We ran DFT (r2SCAN) on orthorhombic WVO4 [Cmmm] (remark: doubtful: it includes the strain energy of another functional's geometry) and found that its ΔE_f is -2.40 eV per atom.
We ran DFT (r2SCAN) on tetragonal RuSn2 [P4_2/mnm] (remark: without LO-TO splitting) and found that its highest-frequency Γ mode without LO–TO splitting is 256 cm^-1.
We ran DFT (PBEsol) on hexagonal MoCrB4 [P6/mmm] (uniaxial [1-100] strain of +0.75%) and found that its DOS near E_F (about ±0.4 eV) is 0.481 states/eV per atom and its largest local magnetic moment (spin contribution) is 1.744 μ_B.
We ran PBE+D3 on tetragonal MgHgZn2Te4 [P-4m2] and found that its computed bandgap is 0.87 eV.